Compound	Case	Functional	Remark	⁴⁷Ti quadrupolar coupling constant [MHz]	Voronoi spin population of the atom [electrons]
rutile titanium dioxide	Mg_Ti–Mg_Ti, charge -1, spin 1/2, about C1 symmetry, nucleus: Ti with 6 O at 1.80 to 2.16 Å, 2.16 Å from the atom with the most spin	r²SCAN on HSE06 geometries	this charge is never the stable one	-42.6	-0.008